First-principles data

When LaCoN3 (C2/m, monoclinic) is calculated with hybrid DFT (HSE06), the computed E_g (direct) is 1.80 eV.